Calculated properties

1. Al3GaP4 (Cm): GLLB-SC theoretical electronic band gap 2.7 eV
2. trigonal HfTaNbC<sub>3</sub> (P3m1), neutral Vac<sub>Nb</sub>, 24 atoms/cell: rev-vdW-DF2 D(E) averaged from about 0.4 eV below to about 0.4 eV above E<sub>F</sub> 0.261 states/eV per atom